| compound | system | method | remark | ΔBE(Ti 2p3/2) vs. the substrate peak [eV] |
|---|---|---|---|---|
| bare (100) face of TiN | surface Ti atom (bonded to 5 N, and to O of the adsorbate; 0.1 Å below the adsorbate-free surface's top heavy atom) beside intact adsorbed AlMe2(OiPr), adsorbate coverage of 0.86 per nm² | PBEsol ΔSCF on r2SCAN+rVV10 geometries | its lab check passed, but had no case like this | 0.16 |